{"compound": "aqueous oxidation of the SiF-Si back bond at a corner site of an H-capped Si10 cluster modelling silicon (111), by HO2⁻", "system": "microsolvated by 3 additional H2O, c(etchant) = 1 mol/L, oxidation in multiple steps", "method": "r2SCAN-D4/SMD//B3LYP-D4", "remark": "this method missed its lab check; no saddle was found, so a constrained structure stands in for it", "Gibbs free energy of the first transition state (Si-O bond formation) relative to the separated reactants at 25 °C [kJ/mol]": 33.6}
{"compound": "H2SO4-assisted SiF3-NHSiH3 + H2O reaction (aqueous Si–N cleavage, silicon nitride cluster model)", "system": "extra explicit H2O: 3, etchant: 1 mol/L, preassociated, mechanism: associative", "method": "PBE0-D3(BJ)/SMD//B3LYP-D4", "remark": "this method missed its lab check; no saddle was found, so a constrained structure stands in for it; in ωB97M-V/SMD it lies below a neighboring minimum, so is no barrier from that side", "G(TS1) − G(separated reactants) for Si–O bond formation with H transfer at 25 °C [kJ/mol]": 38.7}
{"compound": "Si–Ge bond cleavage in Si(GeH3)(OH)F-GeH3 (a cluster model of SiGe) by F⁻ in aqueous solution", "system": "3 extra explicit H2O, [etchant] = 1 M, associative pathway", "method": "ωB97M-V/SMD//B3LYP-D4", "remark": "this method missed its lab check; in ωB97M-V/SMD it lies below a neighboring minimum, so is no barrier from that side", "Gibbs free energy of the first transition state (Si-F bond formation) relative to the separated reactants at 25 °C [kJ/mol]": 16.2}
{"compound": "the aqueous cleavage of the Si-N bond of Si(NH2)2(OH)-NHSiH3 (a cluster model of silicon nitride) by H3PO4", "system": "4 further explicit waters, etchant at 1 mol/L, associative path", "method": "PBE0-D3(BJ)/SMD//B3LYP-D4", "remark": "this method missed its lab check; the vibrations don't confirm a saddle", "Gibbs free energy of the first transition state (Si-O bond formation) relative to the separated reactants at 25 °C [kJ/mol]": -3.2}
{"compound": "aqueous cleavage of the Ge-O bond of GeH(GeH3)2-OH (a cluster model of germanium) by water", "system": "associative pathway in pure water, 3 extra explicit H2O", "method": "r2SCAN-D4/SMD//B3LYP-D4", "remark": "this method missed its lab check; in ωB97M-V/SMD it lies below a neighboring minimum, so is no barrier from that side", "Gibbs free energy of the first transition state (Ge-O bond formation and 2 H transfers) relative to the separated reactants at 25 °C [kJ/mol]": 86.2, "Gibbs free energy of TS2 (Ge–O bond cleavage with 2 H transfers) relative to the separated reactants at 25 °C [kJ/mol]": 86.1}
{"compound": "Ge–Si bond oxidation by peracetic acid in water (Ge(GeH3)(SiH3)(OH)–SiH3 cluster model of SiGe)", "system": "microsolvated by 3 additional H2O, c(etchant) = 1 mol/L, oxidation in multiple steps", "method": "LC-ωPBE-D3(BJ)/SMD//B3LYP-D4", "remark": "this method missed its lab check; the vibrations don't confirm a saddle", "Gibbs free energy of the first transition state (Si-O bond formation) relative to the separated reactants at 25 °C [kJ/mol]": 75.9}
{"compound": "aqueous cleavage of the Si-Si bond of Si(OH)3-SiH2PH2 (a cluster model of phosphorus-doped silicon) by water", "system": "associative pathway in pure water, 3 extra explicit H2O", "method": "ωB97M-V/SMD//B3LYP-D4", "remark": "this method missed its lab check; in ωB97M-V/SMD it lies below a neighboring minimum, so is no barrier from that side", "Gibbs free energy of the first transition state (Si-O bond formation) relative to the separated reactants at 25 °C [kJ/mol]": 53.7, "G(TS3, 2 H transfers) − ΣG(isolated reactants) at 25 °C [kJ/mol]": 65.4}
{"compound": "aqueous-phase reaction in which H2O2 oxidizes the Si-H bond of a Si(GeH3)(SiH3)2-H cluster used to model SiGe", "system": "microsolvated by 3 additional H2O, c(etchant) = 1 mol/L, oxidation in multiple steps", "method": "PBE0-D3(BJ)/SMD//B3LYP-D4", "remark": "this method missed its lab check; in ωB97M-V/SMD it lies below a neighboring minimum, so is no barrier from that side", "Gibbs free energy of the first transition state (Si-O bond formation and 2 H transfers) relative to the separated reactants at 25 °C [kJ/mol]": 98.1}
{"compound": "oxidation of the Si-Si bond in the silicon cluster model SiF3-SiH3 by H2SO5 in aqueous solution", "system": "+3 explicit H2O, [preassociated etchant] = 1 M, stepwise oxidation", "method": "r2SCAN-D4/SMD//B3LYP-D4", "remark": "this method missed its lab check; in ωB97M-V/SMD it lies below a neighboring minimum, so is no barrier from that side", "G(TS1) − G(separated reactants) for Si–O bond formation with H transfer at 25 °C [kJ/mol]": 43.3}
{"compound": "Si–N bond scission by H3PO4 in water for the SiH3–NHSiH3 cluster model of H-rich SiN_x or polysilazane", "system": "3 extra explicit H2O, [etchant] = 1 M, associative pathway", "method": "PBE0-D3(BJ)/SMD//B3LYP-D4", "remark": "this method missed its lab check; no saddle was found, so a constrained structure stands in for it", "Gibbs free energy of the first transition state (Si-O bond formation) relative to the separated reactants at 25 °C [kJ/mol]": 53.1}
{"compound": "aqueous reaction of HCl with GeF3-NH2 (a model cluster for the oxidised surface of germanium nitride) that breaks the Ge–N bond", "system": "extra explicit H2O: 3, etchant: 1 mol/L, preassociated, mechanism: associative", "method": "LC-ωPBE-D3(BJ)/SMD//B3LYP-D4", "remark": "this method missed its lab check; no saddle was found, so a constrained structure stands in for it", "Gibbs free energy of the first transition state (Ge-Cl bond formation) relative to the separated reactants at 25 °C [kJ/mol]": 32.7}
{"compound": "oxidation of the Si-Si bond in the silicon cluster model SiH2(SiH3)-SiH3 by H2O2 in aqueous solution", "system": "microsolvated by 4 additional H2O, c(etchant) = 1 mol/L, oxidation in multiple steps", "method": "ωB97M-V/C-PCM//B3LYP-D4", "remark": "this method missed its lab check; in ωB97M-V/SMD it lies below a neighboring minimum, so is no barrier from that side", "Gibbs free energy of the first transition state (Si-O bond formation and 2 H transfers) relative to the separated reactants at 25 °C [kJ/mol]": 102.0}
{"compound": "the aqueous cleavage of the Si-C bond of Si(OH)3-CH3 (a cluster model of a low-k organosilicate) by acid hydrolysis with H3O⁺", "system": "no further explicit waters, etchant at 1 mol/L, direct path with no adduct", "method": "PBE0-D3(BJ)/SMD//B3LYP-D4", "remark": "this method missed its lab check; with so few waters the separated reactants lie too high, so the etchant seems too reactive", "free energy of TS1 (H transfer) relative to isolated reactants at 25 °C [kJ/mol]": 111.5, "Gibbs free energy of the intermediate (bond intact) relative to the separated reactants at 25 °C [kJ/mol]": 95.5, "Gibbs energy of the second transition state relative to the separated reactants (Si-O forms and Si-C breaks, 25 °C) [kJ/mol]": 113.8, "free energy of the product complex with respect to the isolated reactants at 25 °C [kJ/mol]": -36.1}
{"compound": "the aqueous oxidation of the Si-Si bond of SiF3-SiH2CH3 (a cluster model of carbon-doped silicon) by H2O2", "system": "3 further explicit waters, etchant at 1 mol/L, multistep oxidation", "method": "ωB97M-V/SMD//B3LYP-D4", "remark": "this method missed its lab check; in ωB97M-V/SMD it lies below a neighboring minimum, so is no barrier from that side", "G(TS1) − G(separated reactants) for Si–O bond formation with H transfer at 25 °C [kJ/mol]": 38.1}
{"compound": "the aqueous cleavage of the Si-Si bond of SiH(SiH3)F-SiH3 (a cluster model of silicon) by acid hydrolysis with H3O⁺", "system": "3 further explicit waters, etchant at 1 mol/L, associative path", "method": "DLPNO-CCSD(T)/CBS//B3LYP-D4 plus ωB97M-V/SMD solvation", "remark": "this method missed its lab check; no saddle was found, so a constrained structure stands in for it; probably too high, as the hydronium must stay beside the bond", "Gibbs free energy of the first transition state (Si-O bond formation) relative to the separated reactants at 25 °C [kJ/mol]": 74.4}
{"compound": "Ge–O bond cleavage in GeH2(SiH3)-OH (a cluster model of SiGe) by F⁻ in aqueous solution", "system": "3 extra explicit H2O, [etchant] = 1 M, associative pathway", "method": "PBE0-D3(BJ)/SMD//B3LYP-D4", "remark": "this method missed its lab check; no saddle was found, so a constrained structure stands in for it", "Gibbs free energy of the first transition state (Ge-F bond formation) relative to the separated reactants at 25 °C [kJ/mol]": 66.5, "relative Gibbs energy of TS2 (Ge-O cleavage and H transfer, 25 °C, separated reactants = 0) [kJ/mol]": 84.7}
{"compound": "aqueous oxidation of the Si-Si bond of SiH(NH2)2-SiH3 (a cluster model of silicon-rich nitride) by H2O2", "system": "microsolvated by 3 additional H2O, c(etchant) = 1 mol/L, oxidation in multiple steps", "method": "DLPNO-CCSD(T)/CBS//B3LYP-D4 plus ωB97M-V/SMD solvation", "remark": "this method missed its lab check; no saddle was found, so a constrained structure stands in for it", "Gibbs free energy of the first transition state (Si-O bond formation) relative to the separated reactants at 25 °C [kJ/mol]": 67.3}
{"compound": "aqueous-phase scission of the gallium–nitrogen bond in Ga(OH)2(H2O)-NHGa(OH)2(H2O) (a molecular model for GaN) by the H2PO4⁻ ion", "system": "3 additional explicit waters, etchant concentration 1 mol/L, via initial coordination of the entering group to the metal", "method": "LC-ωPBE-D3(BJ)/SMD//B3LYP-D4", "remark": "this method missed its lab check; includes the metal's uptake of water; the metal may hold too few waters; forms with a further bridge, which can be much lower, were left out", "Gibbs free energy of the first transition state (Ga-O bond formation) relative to the separated reactants at 25 °C [kJ/mol]": -2.2}
{"compound": "solution-phase oxidation by HO2⁻ of the Si–Si linkage in SiH(SiH3)2–SiH3 (a cluster mimicking silicon, with water as solvent)", "system": "1 extra explicit H2O, 1 M etchant, multistep oxidation", "method": "ωB97M-V/SMD//B3LYP-D4", "remark": "this method missed its lab check; in ωB97M-V/SMD it lies below a neighboring minimum, so is no barrier from that side; with so few waters the separated reactants lie too high, so the etchant seems too reactive", "Gibbs free energy of the first transition state (Si-O bond formation) relative to the separated reactants at 25 °C [kJ/mol]": 26.6}
{"compound": "Si–Si bond of the Si cluster SiH(SiH3)F–SiH3 oxidized by aqueous CH3C(O)OOH in the presence of HF", "system": "+3 explicit H2O, [preassociated etchant] = 1 M, stepwise oxidation", "method": "r2SCAN-D4/SMD//B3LYP-D4", "remark": "this method missed its lab check; in ωB97M-V/SMD it lies below a neighboring minimum, so is no barrier from that side", "G(TS1) − G(separated reactants) for Si–O bond formation with H transfer at 25 °C [kJ/mol]": 34.1}
{"compound": "aqueous Ge–N bond cleavage by H2O2 (O–O bond intact) in the GeF3-NH2 cluster model of an oxidized germanium nitride surface", "system": "3 extra explicit H2O, [etchant] = 1 M, associative pathway", "method": "r2SCAN-D4/SMD//B3LYP-D4", "remark": "this method missed its lab check; no saddle was found, so a constrained structure stands in for it", "Gibbs free energy of the first transition state (Ge-O bond formation) relative to the separated reactants at 25 °C [kJ/mol]": 27.5}
{"compound": "H3O⁺-assisted cleavage of the Sc–N bond by HF in water for the Sc(OH)2(H2O)-NHSc(OH)2(H2O) cluster model of ScN", "system": "with 3 extra waters treated explicitly, 1 mol L⁻¹ preassembled etchant, metal first coordinates the incoming group", "method": "LC-ωPBE-D3(BJ)/SMD//B3LYP-D4", "remark": "this method missed its lab check; includes the metal's uptake of water; the metal may hold too few waters; forms with a further bridge, which can be much lower, were left out", "Gibbs free energy of the first transition state (Sc-F bond formation) relative to the separated reactants at 25 °C [kJ/mol]": -132.3, "relative Gibbs energy of TS2 (Sc-N cleavage and H transfer, 25 °C, separated reactants = 0) [kJ/mol]": -144.8, "free energy of the product complex with respect to the isolated reactants at 25 °C [kJ/mol]": -260.5}
{"compound": "the aqueous cleavage of the W-O bond of WO2(OH)-OWO2OH (a cluster model of WO3) by H2O2 (keeping its O-O bond)", "system": "3 further explicit waters, etchant at 1 mol/L, a path on which the metal first binds the new group", "method": "PBE0-D3(BJ)/SMD//B3LYP-D4", "remark": "this method missed its lab check; includes the metal's uptake of water; the metal may hold too few waters; forms with a further bridge, which can be much lower, were left out", "Gibbs free energy of the first transition state (W-O bond formation) relative to the separated reactants at 25 °C [kJ/mol]": -6.3, "free energy of intermediate 1 (bond not yet cleaved, new ligand other than water bound to the metal) at 25 °C with respect to the separated reactants [kJ/mol]": -19.6, "relative Gibbs energy of TS2 (hydrogen transfer, 25 °C, separated reactants as zero) [kJ/mol]": 7.5, "Gibbs energy of the 2nd intermediate with respect to the infinitely separated reactants at 25 °C (bond retained, new group other than water coordinated to the metal) [kJ/mol]": -16.8, "ΔG(TS3, W–O cleavage + H transfer) vs. separated reactants at 25 °C [kJ/mol]": -13.1}
{"compound": "F⁻-mediated scission of the Si-Si σ bond in SiF3-SiF3 in water (cluster model of silicon)", "system": "3 extra explicit H2O, [etchant] = 1 M, associative pathway", "method": "LC-ωPBE-D3(BJ)/SMD//B3LYP-D4", "remark": "this method missed its lab check; no saddle was found, so a constrained structure stands in for it", "G(TS1) − G(separated reactants) for Si–O bond formation with H transfer at 25 °C [kJ/mol]": 21.4}